* amorphous InGaZnO4 of low density (4.75 g/cm³), O atom (neighbours Ga at 1.84 Å (which has 3 O), In at 2.12 Å (5 O), In at 2.13 Å (6 O); 2.94 Å from the defect) at an O vacancy (charge 0; the missing O was bonded to 2 Ga and 1 Zn; nearest metals Zn at 1.3 Å, Ga at 1.6 Å, Ga at 1.7 Å, Ga at 3.5 Å and In at 3.8 Å): r2SCAN ΔSCF (remark: not checked against measurements; a learned potential made the glass) O 1s XPS binding energy shift vs. the mean over O atoms in the defect-free film -0.11 eV